{"compound": "Cl on O's site in amorphous In-Ga-Zn oxide (In:Ga:Zn = 1:4:1)", "system": "mean over sites", "method": "DD-PBE0", "remark": "a learned potential made the glass; not checked against measurements; the sites that gave a value needn't be typical", "reaction energy for filling the oxygen vacancy with ½Cl₂ (charge state 0 → +1, Fermi level at the CBM, negative if favorable) [eV]": -1.16, "reaction energy for filling the oxygen vacancy with ½Cl₂ (charge state +2 → +1, Fermi level at the CBM, negative if favorable) [eV]": -2.63}
{"compound": "H diffusion along the coincidence interface of Mo(110) with N-terminated wurtzite AlN(000-1)", "system": "6:5 lattice match, 19.5° rotation, strains of 1.4% and -0.6% in AlN", "method": "RPBE", "remark": "the same calculation in r2SCAN missed its lab check; an idealized interface", "segregation energy relative to the most stable site in bulk Mo (negative = favourable) [eV]": -0.52}